Computed values

Compound  Symmetry  System  Functional  Remark  Result
a-InGaZnO (In:Ga:Zn = 1:2:1)  -  Zn atom (bonded to 4 O; 3.27 Å from the defect) at an O vacancy (charge 0; the missing O was bonded to 1 In and 2 Ga; nearest metals Ga at 1.5 Å, Ga at 1.6 Å, In at 2.3 Å, Zn at 2.9 Å and Zn at 2.9 Å)  HSE06 on r2SCAN geometries  such values missed their lab check; a learned potential made the glass  C_Q (e²qQ/h) of ⁶⁷Zn 24.6 MHz
a shorted capacitor of polar (Pca21) Hf0.5Zr0.5O2 (001) between Ti-ended TiN(111) electrodes  -  8 cation planes thick, ordered alloy, rock-salt TiN strained to fit the film, abrupt single-domain model, polarization counted from cubic fluorite, polarized from bottom to top, with one added O atom between cation planes 3 and 4 from the bottom, one per 79 Å², neutral cell  PBEsol on r2SCAN+rVV10 geometries  not checked against measurements; the film became distorted at an interface  energy to add one O relative to O2 at 0 K, uncorrected -2.77 eV
GeSe with an amorphous structure  -  reaction Ge-Ge + NH3 → Ge-NH2 + H-Ge of one molecule with one Ge-Ge bond, at one 2.5 Å bond picked for a low transition state and for a low product, with the attacked Ge bonded to 3 Se and 1 Ge, and the leaving Ge to 4 Ge at angles of 82°, 107° and 112° to the bond  r2SCAN on r2SCAN+rVV10 geometries  barely checked against measurements; a learned potential made the glass; probably about 0.2 eV too low, to judge by coupled cluster on molecules  energy of the transition state with respect to the separated reactants (free molecule and glass) 1.26 eV; activation barrier ΔE‡ referenced to the molecule's most stable precursor state at the bond 1.11 eV
a-InGaZnO (In:Ga:Zn = 1:3:2)  -  In atom (bonded to 5 O; 2.68 Å from the defect) at an O vacancy (charge +2; the missing O was bonded to 1 In, 1 Ga and 2 Zn; nearest metals Ga at 2.0 Å, Zn at 2.1 Å, Zn at 2.5 Å, In at 2.7 Å and Ga at 3.5 Å)  DFT-r2SCAN  such values missed their lab check, which had only other elements; a learned potential made the glass; includes a lasting rearrangement of the glass  ¹¹⁵In quadrupole coupling C_Q (eQV_zz/h) -343 MHz; electric field gradient asymmetry parameter 0.89
Ru(chd)(CO)3 adsorbed on Ru(10-15) precovered with 5.9 O per nm²  -  1.69 nm² cell, chd: 1,3-cyclohexadiene  r2SCAN+rVV10//rev-vdW-DF2  the same calculation in rev-vdW-DF2 missed its lab check on clean surfaces; a ligand is bound by another atom than usual; the layer rearranges into a higher form than its reference, and a lower one may exist; an adsorbed state may be short-lived; it may split as it lands; the search may have missed a lower arrangement of the layer; it binds differently on the clean surface  change in adsorption energy relative to the clean surface (positive = weaker binding) 2.04 eV
gas-phase reaction Mo(cyclo[CH2CHCHCHCHCHCH])(CO)2 + Si(CH3)(OSiH3)3 → Mo(cyclo[CH2CHCHCHCHCHCH])(Si(OSiH3)3)(CH3)(CO)2  -  second reactant: a molecular model of a methyl; surface modeled: a low-k organosilicate  ωB97X-D3(BJ)  -  Hirshfeld stockholder charge of the first reactant's molybdenum atom 0.37 e; internuclear distance of the reacting Si–C bond in the second reactant 1.84 angstrom; MBO of the reacting Si–C bond in reactant 2 1.22; Hirshfeld partial charge on Si at the reaction site of the second reactant 0.57 e
amorphous In-Ga oxide (In:Ga = 1:5)  -  In atom (bonded to 5 O; to 6 O without the defect; 3.62 Å from the defect) at an O vacancy holding one H (charge -1; as H on metal; the missing O was bonded to 1 In and 2 Ga; nearest metals Ga at 1.3 Å, Ga at 2.0 Å, In at 2.2 Å, Ga at 3.5 Å and Ga at 3.6 Å)  DFT-r2SCAN  not checked against measurements; a learned potential made the glass; metals trap two of the electrons, and in HSE06 such forms are almost never as stable as charge +1; without the cell's charged background, about 0.2 eV higher per unit of positive charge; with the core hole its sign may differ  In 1s BE shift (initial state only) vs. mean In BE of the defect-free film 0.14 eV; In 1s binding energy shift without final-state effects, relative to the same atom in the absence of the defect -0.03 eV
orthorhombic Si2N2O  Cmc21, no. 36  nearest-neighbor Al_Si–B_Si pair, most stable geometry for each charge state  DFT-HSE06  the supercell may bias an open shell's anisotropy; its two charges lie on unlike sites or axes; a charge isn't stable at this strain; not checked against measurements  CTL (+1/0) referenced to the valence band edge, +2% in-plane biaxial strain on (001) -0.016 eV